Task: estimate the ωB97M-V/C-PCM//B3LYP-D4 result for the ethylenediamine-assisted Si–O hydrolysis step in the aqueous etching of SiO2 (modeled by the Si(OSiH3)2(OH)-OSiH3 cluster) (3 extra explicit H2O, [etchant] = 1 M, associative alternative to the lowest pathway found) (remark: this method missed its lab check).
Answer: Gibbs free energy of activation ΔG‡ at 25 °C for the greatest climb from the reactants or any previously reached minimum 56.0 kJ/mol

Q: What does PBE0-D3(BJ)/SMD//B3LYP-D4 give for the reaction in which aqueous H2O2 oxidizes the silicon–silicon bond of the Si(GeH3)2(OH)-SiH3 cluster model for SiGe (3 extra explicit H2O, [etchant] = 1 M, multistep oxidation, not the lowest path found) (remark: this method missed its lab check)?
A: The Gibbs free energy of activation ΔG‡ at 25 °C for the greatest climb from the reactants or any previously reached minimum is 103.9 kJ/mol.

Q: What does ωB97M-V/C-PCM//B3LYP-D4 give for the aqueous cleavage of the Sn-O bond of Sn(OH)3-OIn(OH)2(H2O) (a cluster model of an oxide of In, Ga, Zn or Sn, such as IGZO or ITO) by H3PO4 (explicit solvation by 3 extra H2O, etchant conc. 1 M, alternate mechanism to the lowest found, via initial addition of the new ligand to the metal) (remark: this method missed its lab check; the metal has fewer neighbors than in many solids, so may react far more easily than its film; the metal may hold too few waters; ωB97M-V's barriers on metals are below measured ones; forms with a further bridge, which can be much lower, were left out)?
A: The Gibbs free energy of activation ΔG‡ at 25 °C for the greatest climb from the reactants or any previously reached minimum is 94.8 kJ/mol.

Q: What does PBE0-D3(BJ)/SMD//B3LYP-D4 give for the wet-etch step in which aqueous HF2⁻ breaks the Si-N bond of the SiCN cluster model Si(OH)3-N(CH3)2 (3 additional explicit water molecules, 1 M etchant, associative mechanism) (remark: this method missed its lab check; ωB97M-V's Si-N barriers are far below those from measured etch rates)?
A: The Gibbs free energy of activation ΔG‡ at 25 °C for the greatest climb from the reactants or any previously reached minimum is 34.4 kJ/mol and the log10(k_Eyring/s⁻¹) per bond at 25 °C with 1 mol/L etchant is 6.8.

Q: What does LC-ωPBE-D3(BJ)/SMD//B3LYP-D4 give for the aqueous cleavage of the Si-O bond of Si(C2H5)(OH)2-OSiH3 (a cluster model of a low-k film or a silane's monolayer) by HF2⁻ (3 additional explicit water molecules, 1 M etchant, associative mechanism) (remark: this method missed its lab check; a lower path may exist)?
A: The Gibbs free energy of activation ΔG‡ at 25 °C for the greatest climb from the reactants or any previously reached minimum is 70.7 kJ/mol and the log10(k_Eyring/s⁻¹) per bond at 25 °C with 1 mol/L etchant is 0.4.

Task: estimate the LC-ωPBE-D3(BJ)/SMD//B3LYP-D4 result for the aqueous oxidation of the Si-Si bond of Si(SiH3)2(OH)-SiH3 (a cluster model of silicon) by ClO⁻ (3 further explicit waters, etchant at 1 mol/L, multistep oxidation) (remark: this method missed its lab check).
Answer: Gibbs free energy of activation ΔG‡ at 25 °C for the greatest climb from the reactants or any previously reached minimum 65.6 kJ/mol and log10(k_Eyring/s⁻¹) per bond at 25 °C with 1 mol/L etchant 1.3

Task: estimate the PBE0-D3(BJ)/SMD//B3LYP-D4 result for the H2SO4-assisted Si(NH2)3-NHSiH3 + H2O reaction (aqueous Si–N cleavage, silicon nitride cluster model) (microsolvated by 3 additional H2O, c(preassociated etchant) = 1 mol/L, associative path) (remark: this method missed its lab check; probably overstates the barrier, as another protonated group would leave first; another path, with a much lower barrier, may be taken instead; ωB97M-V's Si-N barriers are far below those from measured etch rates).
Answer: Gibbs free energy of activation ΔG‡ at 25 °C for the greatest climb from the reactants or any previously reached minimum 42.5 kJ/mol and lg(k/s⁻¹) per bond from Eyring theory at 25 °C and c(preassociated etchant) = 1 mol/L 5.4

Task: estimate the ωB97M-V/SMD//B3LYP-D4 result for the aqueous cleavage of the Ga-N bond of [Ga(OH)3-NH2]⁻ (a cluster model of GaN in an alkali) by F⁻ (3 additional explicit water molecules, 1 M etchant, pathway in which the metal first binds the incoming group) (remark: this method missed its lab check; continuum solvation is poor at so high a charge; the metal has fewer neighbors than in many solids, so may react far more easily than its film; the metal may hold too few waters; ωB97M-V's barriers on metals are below measured ones).
Answer: Gibbs free energy of activation ΔG‡ at 25 °C for the greatest climb from the reactants or any previously reached minimum 47.5 kJ/mol and log10(k_Eyring/s⁻¹) per bond at 25 °C with 1 mol/L etchant 4.5

Task: estimate the ωB97M-V/SMD//B3LYP-D4 result for HF attack on SiF3-CH2SiH3 (a cluster representing SiC or SiCO) in water leading to Si–C cleavage (3 additional explicit water molecules, 1 M etchant, associative mechanism) (remark: this method missed its lab check).
Answer: Gibbs free energy of activation ΔG‡ at 25 °C for the greatest climb from the reactants or any previously reached minimum 141.4 kJ/mol, log10(k_Eyring/s⁻¹) per bond at 25 °C with 1 mol/L etchant -12.0 and common logarithm of the per-bond second-order rate constant k2 in L mol⁻¹ s⁻¹ (Eyring theory, 25 °C, infinite dilution) -12.0

Task: estimate the r²SCAN-D4/SMD//B3LYP-D4 result for the aqueous cleavage of the Si-O bond of Si(OSi(OH)3)2F-OSi(OH)3 (a cluster model of SiO2) by HF (3 additional explicit water molecules, 1 M etchant, associative mechanism) (remark: this method missed its lab check).
Answer: Gibbs free energy of activation ΔG‡ at 25 °C for the greatest climb from the reactants or any previously reached minimum 47.2 kJ/mol and log10(k_Eyring/s⁻¹) per bond at 25 °C with 1 mol/L etchant 4.5

Q: What does r²SCAN-D4/SMD//B3LYP-D4 give for the aqueous cleavage of the B-O bond of BF2-OSi(OH)3 (a cluster model of borosilicate glass) by HF2⁻ (3 further explicit waters, etchant at 1 mol/L, associative path) (remark: this method missed its lab check; rough, as its top isn't a saddle; a lower path may exist)?
A: The Gibbs free energy of activation ΔG‡ at 25 °C for the greatest climb from the reactants or any previously reached minimum is 112.9 kJ/mol and the log10(k_Eyring/s⁻¹) per bond at 25 °C with 1 mol/L etchant is -7.0.

Task: estimate the LC-ωPBE-D3(BJ)/SMD//B3LYP-D4 result for the aqueous cleavage of the Si-O bond of SiF3-OSO2OH (a cluster model of SiO2 in sulfuric acid) by F⁻ (3 extra explicit H2O, [etchant] = 1 M, associative alternative to the lowest pathway found) (remark: this method missed its lab check).
Answer: Gibbs free energy of activation ΔG‡ at 25 °C for the greatest climb from the reactants or any previously reached minimum 25.7 kJ/mol